Formula	Symmetry	Case	Functional	Remark	Result
OH-terminated amorphous SiO2 (4.1 OH nm⁻²)	-	F atom (in F5W; bonded to W; one of 5 alike) of reacted WF6 (split into F5W (on O) and F (on Si)), surface concentration Γ = 0.69 nm⁻²	r²SCAN ΔSCF on r²SCAN+rVV10 geometries	not checked against measurements; one small patch, and a learned potential made the glass; the surface is metastable, as it has a lower form; other products may be lower; less sure, as electrons probably drifted into a level that the hole pulls down	chemical shift ΔE_b of the fluorine 1s binding energy relative to fluorine bonded to tungsten in WF6 vapour -1.26 eV; final-state effect on the F 1s core-electron binding energy shift from F bonded to W in gaseous WF6 -0.85 eV
oxygen at the coincidence-lattice interface of iridium (111) with the (0001) face of β-phase Si3N4	-	A = 1.60 nm² per solute, coincidence lattice of 25:3 surface meshes, azimuthal rotation 30°, Si3N4 strained by 3.2% and 3.2%	r2SCAN	this method missed its lab check; an idealized interface, with no sites tried inside the Si3N4	change in Griffith work of interfacial separation per solute atom (Rice-Wang, negative if embrittling), solute on the iridium fracture surface 0.19 eV; ΔW_sep (solute on the Ir fracture surface) 0.02 J/m²
amorphous Ga-Zn oxide (Ga:Zn = 2:1)	-	O atom (bonded to 1 Ga and 3 Zn; 3.64 Å from the defect) at an O vacancy (charge +2; the missing O was bonded to 2 Ga and 2 Zn; nearest metals Ga at 1.8 Å, Zn at 2.3 Å, Zn at 2.6 Å, Ga at 2.6 Å and Zn at 3.0 Å)	r2SCAN	such values missed their lab check; a learned potential made the glass; includes a lasting rearrangement of the glass	¹⁷O QCC (C_Q) 4.20 MHz; quadrupole asymmetry parameter η 0.61
gas-phase reaction cyclo[CH(CH2CH3)CH2CH2CH2CH2CH2] → cyclo[CH2CH2CH2CH2CH2CH] + C2H5	-	-	CCSD(T)//PBE0-D3(BJ)	-	molar reaction enthalpy at 298 K 365.6 kJ/mol
silicon	-	interstitial niobium atom, charge 0, spin 1/2, about C3v symmetry, nucleus: Si with 4 Si at 2.35 to 2.36 Å, 6.09 Å from the atom with the most spin, mean of 6 alike	PBEsol on HSE06 geometries	sensitive to the k-mesh	spin-up minus spin-down electron count in the atom's Voronoi cell 0.006 electrons
aluminum segregated at the Ru(0001)∥Ta-terminated WC-type TaN(0001) coincidence interface	-	A = 1.01 nm² per solute, coincidence lattice of 16:13 surface meshes, azimuthal rotation 13.9°, TaN strained by 2.2% and 2.2%	r2SCAN	not checked against measurements; an idealized interface, with no sites tried inside the TaN	segregation energy at the most stable site, relative to a substitutional site in bulk Ru (negative = favorable segregation) -0.32 eV
amorphous HfO2 surface with an OH density of 6.7 nm⁻²	-	reaction O-H* + HfCp(NMe2)3 → O-Hf(C5H5)(NMe2)2* + HNMe2 (HfCp(NMe2)3 = (cyclopentadienyl)tris(dimethylamido)hafnium) at a full inhibitor layer of (dimethylamino)trimethylsilane (bound by SiMe3(NMe2) + H* → SiC3H9* + C2H7N; 2.5 per nm²), A = 1.19 nm² per cell	optB88-vdW//r²SCAN+rVV10	not checked against measurements; a surface atom is drawn up, over an unknown barrier; one patch of a glass that a learned potential made	energy of the adsorbed products relative to the separated reactants -0.03 eV
the reaction BHOC(CF3)(CHC(CF3)(O))* → hfac* + BH* on Ru(0001)	-	hfac: hexafluoroacetylacetonate	harmonic transition-state theory on RPBE//rev-vdW-DF2	-	log10 k_fwd (s⁻¹) at 200 °C 0.1; log10 k_fwd (s⁻¹) at 300 °C 2.3; log10 k_fwd (s⁻¹) at 400 °C 3.9; common logarithm of the rate constant of the back reaction in s⁻¹ per site, at 300 °C and unit coverages 6.5
the reaction CNC(CH3)(O)NC* → CNC(CH3)NC* + O* on Rh(111)	-	-	RPBE//rev-vdW-DF2	-	forward barrier E_a,fwd, referenced to the adsorbed reactant 0.33 eV
germanium	Fd-3m	relaxed [111] tensile loading at a fixed hydrostatic pressure of 4 GPa, with the pressurized crystal as the stress and strain reference	r2SCAN	-	d(Ge–Ge) (most elongated Ge–Ge bond, tensile strain ε = 0%) 2.419 angstrom; d(Ge–Ge) (most elongated Ge–Ge bond, tensile strain ε = 1%) 2.433 angstrom; d(Ge–Ge) (most elongated Ge–Ge bond, tensile strain ε = 2.5%) 2.456 angstrom; d(Ge–Ge) (most elongated Ge–Ge bond, tensile strain ε = 5%) 2.496 angstrom; d(Ge–Ge) (most elongated Ge–Ge bond, tensile strain ε = 7.5%) 2.541 angstrom; d(Ge–Ge) (most elongated Ge–Ge bond, tensile strain ε = 10%) 2.593 angstrom
gaseous Ti(MeCp)Cl3	-	name: trichloro(methylcyclopentadienyl)titanium	ωB97X-D3(BJ)	-	shortest central atom–ligand distance d(Ti–C) 2.317 angstrom; longest centre–ligand distance r_max(Ti–C) 2.327 angstrom; center–ligand internuclear distance R(Ti–Cl) 2.210 angstrom; smallest Cl–Ti–Cl bond angle 103 °; largest Cl–Ti–Cl bond angle 104 °; Cl-Ti-MeCp angle 115 degrees
gas-phase dissociative ionization e⁻ + BMe(NMe2)2 → BMe(NMe2) + NMe2⁺ + 2 e⁻	-	-	B2GP-PLYP-D3(BJ)//ωB97X-D3(BJ)	not checked against measurements; a ground state's spin is unsure; the ion is taken intact, though it has a lower isomer	0 K thermochemical threshold energy 13.40 eV